DFT results

1. Rb2KOsO4 (I4/mmm, no. 139): r2SCAN meta-GGA mean Bader charge (Rb) 0.85 e, mean Bader charge (K) 0.85 e, mean Bader charge (Os) 1.83 e, mean Bader charge (O) -1.10 e
2. ThS3 (Cmcm): HSE06 hybrid DFT calculated least direct gap 2.66 eV, calculated band gap with spin-orbit coupling 2.62 eV, calculated least direct gap with spin-orbit coupling 2.67 eV
3. Ac4N2Te2S (C2/m, no. 12): r2SCAN+rVV10 mean Bader charge (Ac) 1.96 e, mean Bader charge (N) -1.84 e, mean Bader charge (Te) -1.36 e, mean Bader charge (S) -1.43 e
4. MnFeAlSi (Pmmm, no. 47): r2SCAN meta-GGA magnetic moment 0.0 μB/atom
5. Fe6CoRh (P4/mmm, no. 123): r2SCAN meta-GGA bulk modulus 200 GPa
6. Ti5NbSn2 (I4/mmm, no. 139): r2SCAN meta-GGA states at the Fermi level per eV per atom of its element (Ti 3d) 0.93, states at the Fermi level per eV per atom of its element (Nb 4d) 0.47, states at the Fermi level per eV per atom of its element (Sn 5s) 0.010, states at the Fermi level per eV per atom of its element (Sn 5p) 0.25
7. FeNiIrGa (F-43m, no. 216): r2SCAN meta-GGA sizes of spin moments (with spin-orbit coupling, Fe) 3.22 μB, sizes of spin moments (with spin-orbit coupling, Ni) 0.52 μB, sizes of spin moments (with spin-orbit coupling, Ir) 0.45 μB, net spin moment (with spin-orbit coupling) 4.12 μB per formula unit
8. Cs2Pm2US6 (C2/m): r2SCAN+rVV10 electrons per atom (filled shells, S 3p) 4.8, band centre from the valence band top (filled shells, S 3p) -2.58 eV
9. C17H15NS (P21): r2SCAN+rVV10 electrons per atom (filled shells, S 3p) 3.8, band centre from the valence band top (filled shells, S 3p) -3.90 eV
10. Bi2SeS2 (Immm, no. 71): r2SCAN+rVV10 electrons per atom (filled shells, Bi 6s) 2.0, band centre from the valence band top (filled shells, Bi 6s) -10.23 eV, electrons per atom (filled shells, Bi 6p) 2.2, electrons per atom (filled shells, Se 4p) 4.7, band centre from the valence band top (filled shells, Se 4p) -1.75 eV, electrons per atom (filled shells, S 3p) 4.7
11. C6H6BIO2 (P-1, no. 2): r2SCAN+rVV10 electron effective mass 2.30 m_e
12. La3NiGa10 (Pmmm, no. 47): r2SCAN meta-GGA electrons per atom (filled shells, Ga 4s) 1.0, band centre from the Fermi level (filled shells, Ga 4s) -6.82 eV, electrons per atom (filled shells, Ga 4p) 2.1, band centre from the Fermi level (filled shells, Ga 4p) -3.10 eV